Simulation summary

WC gives HgPb3S4 (Pm-3m) (remark: doubtful: it includes the strain energy of another functional's geometry) a ΔH_mix relative to PbS (Fm-3m) and HgS (Fm-3m) of 33.56 meV/atom.